Crystal & Space group & System & Method & Remark & Result & measured \\
\hline
Ba2ZrTiO6 & P4/mmm & - & GGA-PBE & - & directionally averaged hole effective mass (harmonic mean) 1.280 m0 & - \\
Co2MoVSb4 & P-6m2 & - & PW91 & - & cell volume per atom 19 Å3/atom & - \\
Ta₃SnS₆ & No. 193 & (112̄0) plane strained biaxially by +2% & GGA-PBE & - & mean density of states in a window of roughly ±0.4 eV centred on EF 0.259 states/eV per atom & - \\
WSe₃ & No. 221 & - & GGA-PBE & - & ΔEf 0.2 eV atom⁻¹ & - \\
trigonal Te & - & +2.4% biaxial strain in (0001), no Poisson relaxation & HSE06+SOC & doubtful: the step to a band edge, which was taken from another method's bands, may not hold here & theoretical energy band gap 0.3 eV & unstrained Te (P3121): band gap 0.33 eV (298 K) \\
YTl₃ & No. 221 & in the unit cell of YIn₃ & GGA-PBE & - & mean density of states in a window of roughly ±0.2 eV centred on EF 0.420 states/eV per atom & - \\
KFe₂BiAs & No. 107 & - & WC & - & cell volume per atom 21 Å3/atom & - \\
VCrCl6 & - & sheet, -0.5% uniaxial strain in its plane, at right angles to a shortest lattice vector & GGA-PBE & doubtful: the cells may differ in a second way, such as a distortion that only some of them made, so their differences needn't come from the stated change & strain-induced change in total energy -4.124 meV/atom; uniaxial stress as force per unit width (positive for tension) -0.060 N/m & - \\
rhombohedral WS₂ & - & (0001) plane strained biaxially by -3% & PBE+D3(BJ) & - & unit-cell parameter a 3.062 angstrom; lattice parameter c 18.38 angstrom; D_calc 8.273 g cm⁻³; mean nearest-neighbour (NN) spacing 2.390 angstrom; minimum first-shell coordination distance d_min of W 2.390 angstrom; maximum first-shell bond length around tungsten 2.390 angstrom & unstrained WS2 (3R, R3m): a = 3.16, c = 18.45 Å, density 7.73 g/cm³ \\
In₂CoNiBi₂ & No. 160 & ε_[0001] = +1.5%, uniaxial & GGA-PBE & - & cell volume per atom 22 Å3/atom & - \\
InGaAl3As5 & R3m & +1.5% biaxial strain in the (0001) plane & GFN1-xTB (tight binding) & - & strain-induced change in total energy 3.514 meV/atom; ⟨σ∥⟩ (tension positive) 1.621 GPa & - \\
Pb₂BiTaO₆ & No. 25 & - & rev-vdW-DF2 & - & effective mass of electrons 0.54 m0 & - \\
CuPt-ordered AlGaAs₂ & No. 160 & - & GGA-PBE & - & frequency of the lowest Γ-point optical mode (negative values denote imaginary frequencies) 66.23 cm-1 & - \\
2H-SnS₂ & - & (0001) plane strained biaxially by -0.8% & PBE+D3(BJ) & - & unit-cell parameter a 3.640 angstrom; lattice parameter c 5.847 angstrom; D_calc 4.525 g cm⁻³; mean nearest-neighbour (NN) spacing 2.575 angstrom; minimum first-shell coordination distance d_min of Sn 2.575 angstrom; maximum first-shell bond length around tin 2.575 angstrom & SnS2 (P-3m1): a = 3.649, c = 5.902 Å (single crystal, grown by chlorine vapor transport, 730-680 C, X-ray diffraction); unstrained SnS2 (berndtite, P-3m1): density 4.5 g/cm³ (synthetic) \\
Ti2MoFe & P2/m & -1% uniaxial strain along [001] & GGA-PBE & - & theoretical energy band gap 0.0 eV & - \\
Al2AsBi & P3m1 & - & GGA-PBEsol & doubtful & shear modulus (VRH average) 24.92 GPa; Hill Young's modulus EH 64.84 GPa; elastic stiffness c11 88.39 GPa; elastic stiffness c12 45.03 GPa; elastic stiffness c13 27.48 GPa; elastic stiffness c33 112.7 GPa & - \\